Simulation summary

formula  system  theory  remark  reverse activation barrier from the separately adsorbed products [eV]
the reaction WO2Cl2* → WO2Cl* + Cl* on Si-terminated tetragonal WSi2(112) precovered with 12.9 O per nm²  1.24 nm² cell  RPBE//rev-vdW-DF2  the surface itself rearranges; the layer rearranges into a higher form than its reference, and a lower one may exist; may include a further rebuilding of the surface  1.69